DFT results

CdZnTe2 in C2, Sb substituting for Te (next to 2 Cd and 2 Zn), 8.33% Sb by HSE06 hybrid DFT => calculated largest gap near E_F 1.384 eV, calculated E_gap (HOMO-LUMO) 0.000 eV
La2FeAlO6 in I4/m, (100) surface, 8.1 Å film by WC (remark: not the ground state) => largest on-site spin moment 3.994 Bohr magnetons